Computed values

## TaNb5N6 (space group Cm)
DFT (PBE) results
near-Fermi-level density of states (DOS, window half-width ≈ 0.4 eV): 0.203 states/eV per atom

## Al2PBi (space group R-3m), +2.4% biaxial strain in the (0001) plane
DFT (PBEsol) results
computed energy band gap: 0.0 eV

## SnSi7 (space group R3m), +2% biaxial strain in the (0001) plane
PET-OMAD-S (machine-learned potential) results
volume: 22 A^3/atom

## Sn3N4 (space group P31c)
MACE-MPA-0 (machine-learned potential) results
volume: 17 A^3/atom

## Ga6AsN5 (space group P31m), +2.4% biaxial strain in the (0001) plane
MACE-MPA-0+D3(BJ) (machine-learned potential) results
strain energy: 10.84 meV per atom
average of the two in-plane principal stresses (tension taken as positive): 5.324 GPa

## beta-NaFeO2-type LiInSe2, -3% biaxial strain in the (010) plane, other dimensions held
HSE06@PBE results
computed smallest direct gap: 2.661 eV
observed: unstrained LiInSe2 (orthorhombic, Pna21): band gap = 2.86 eV (direct)

## AlSb
DFT (PBEsol) results
modulus of rigidity (Hill average): 28.74 GPa
polycrystalline Young's modulus (Hill): 73.19 GPa
energy relative to wurtzite: -5.50 meV per atom
observed: shear modulus = 31.1 GPa (zincblende, isotropic polycrystal average), Young's modulus = 83 GPa (polycrystal, 298 K)

## Co4HfZrSi4 (space group Cmmm), at 5 GPa
DFT (PBE) results
lattice parameter a: 5.245 Å
b: 9.589 Å
c-axis lattice parameter: 5.244 Å
mass density: 7.779 g/cm^3
average nearest-neighbour interatomic distance: 2.357 Å
minimum first-shell distance around Zr: 2.866 Å

## Cu4SnN4 (space group P-43m)
DFT (PBEsol) results
ΔHf: 0.7 eV atom⁻¹

## Li3Fe3NiO8 (space group R-3m)
HSE06 hybrid DFT results
computed energy band gap: 2.0 eV

## ZrVS2Se2 (space group P-3m1)
vdW-DF results
near-Fermi-level density of states (DOS, window half-width ≈ 0.2 eV): 0.564 states/eV per atom
spin polarization around the Fermi energy: 85.33 %
maximum spin magnetic moment on a single atom: 1.349 μ_B

## LuCrO3 (space group R-3), on the lattice of LaCrO3
DFT (PBE) results
maximum spin magnetic moment on a single atom: 2.714 μ_B
observed: unstrained LuCrO3 (Pnma): ordered moment = 2.51 μB (for Cr, 4.2 K)

## NiSnBi2O8 (space group C2/m)
PET-OMat-S (machine-learned potential) results
remark: without LO-TO splitting
ω_max(Γ): 619 cm^-1

## Y2GeSiO7 (space group Cm), -0.75% uniaxial strain along [001]
DFT (PBE) results
computed smallest direct gap: 4.400 eV

## Ag2CuSn (space group Pmm2), +1% uniaxial strain along [010]
DFT (PBEsol) results
near-Fermi-level density of states (DOS, window half-width ≈ 0.2 eV): 0.259 states/eV per atom
strain energy: 0.453 meV per atom
stress along the uniaxial loading direction (positive for tension): 0.727 GPa

## 1T-PtSe2 (space group P-3m1), -3% uniaxial strain along [1-100], other dimensions held
PBE+D3(BJ) results
lowest optical-branch frequency at the BZ center (negative for an imaginary mode): 159.2 cm^-1